With r2SCAN+U, we obtain for CrNbMo2O10 (P4/n) a volumetric mass density of 4.49 g/cm^3 and an E_compound − E_competing phases of 75 meV per atom.